According to r²SCAN, rhombohedral Sr3HoRhO6 [R-3c] has a phonon cut-off frequency ν_max of 602 cm⁻¹, a highest LO phonon frequency at Γ of 602 cm⁻¹, an average phonon frequency ⟨ω⟩ of 290 cm⁻¹, a Debye temperature from the first moment of the phonon density of states of 556 K, a largest phonon DOS gap of 16 cm⁻¹ and a zero-point energy (ZPE) of 53.9 meV/atom.